Calculated properties

Q: What does r2SCAN+rVV10 give for Co$_3$Pd$_5$ [Cmmm]?
A: The calculated density is 10.86 g/cm³, the E$_{compound}$ − E$_{competing}$ phases is 47 meV/atom, the cohesive energy E$_c$ is 4.62 eV per atom and the N(E$_F$) is 0.65 per eV per atom.

Q: What does r²SCAN give for LaNi$_2$B$_2$ [C2/c]?
A: The calculated density is 7.03 g/cm³, the E$_{compound}$ − E$_{competing}$ phases is 21 meV/atom, the cohesive energy E$_c$ is 5.60 eV per atom and the N(E$_F$) is 0.47 per eV per atom.

Q: What does r²SCAN give for Y$_2$O$_3$ [R$\bar{3}$c]?
A: The calculated density is 5.15 g/cm³, the E$_{compound}$ − E$_{competing}$ phases is 50 meV/atom and the cohesive energy E$_c$ is 7.17 eV per atom.
When Y2O3 (Ia-3) is measured, the cohesive energy is 7.257 eV per atom (heats of formation). When Y2O3 (cubic, Ia-3) is measured, the density is 5.03 g/cm³ (X-ray density).

Task: estimate the r2SCAN+rVV10 result for Pb$_{27}$Ti$_2$RuO$_{33}$ [P1].
Answer: calculated density 9.13 g/cm³, E$_{compound}$ − E$_{competing}$ phases 63 meV/atom and cohesive energy E$_c$ 4.50 eV per atom

Q: What does r2SCAN+rVV10 give for LiSb$_2$(PO$_4$)$_3$ [P2$_1$/c]?
A: The calculated density is 3.90 g/cm³, the E$_{compound}$ − E$_{competing}$ phases is 30 meV/atom and the cohesive energy E$_c$ is 5.02 eV per atom.

Q: What does r²SCAN give for Ti$_6$ZnGa [P$\bar{6}$m2]?
A: The calculated density is 5.21 g/cm³, the E$_{compound}$ − E$_{competing}$ phases is 184 meV/atom, the cohesive energy E$_c$ is 4.11 eV per atom and the N(E$_F$) is 0.99 per eV per atom.

Task: estimate the r²SCAN result for YPd7Au4 [P-1].
Answer: calculated density 13.57 g/cm³, E$_{compound}$ − E$_{competing}$ phases 13 meV/atom, cohesive energy E$_c$ 4.23 eV per atom and N(E$_F$) 0.30 per eV per atom

Q: What does r2SCAN+rVV10 give for Cs$_2$RbSbCl$_6$ [Fm$\bar{3}$m]?
A: The calculated density is 3.13 g/cm³, the E$_{compound}$ − E$_{competing}$ phases is 49 meV/atom and the cohesive energy E$_c$ is 3.15 eV per atom.

Task: estimate the r²SCAN result for TbRhSb [Pnma].
Answer: calculated density 9.99 g/cm³, E$_{compound}$ − E$_{competing}$ phases -54 meV/atom and N(E$_F$) 0.47 per eV per atom

Task: estimate the r²SCAN result for CaPd$_2$Zn$_9$ [I4$_1$/amd].
Answer: calculated density 7.37 g/cm³, E$_{compound}$ − E$_{competing}$ phases 14 meV/atom, cohesive energy E$_c$ 2.31 eV per atom and N(E$_F$) 0.44 per eV per atom

Task: estimate the r2SCAN+U result for KFeMo$_2$O$_8$ [C2/c].
Answer: calculated density 3.47 g/cm³ and E$_{compound}$ − E$_{competing}$ phases -9 meV/atom
When KFeMo2O8 (P-3c1) is measured, the density is 3.36 g/cm³ (directly measured density).

Q: What does r2SCAN+rVV10 give for Na$_2$PdF$_5$ [P2$_1$/c]?
A: The calculated density is 3.92 g/cm³, the E$_{compound}$ − E$_{competing}$ phases is 4 meV/atom and the cohesive energy E$_c$ is 3.70 eV per atom.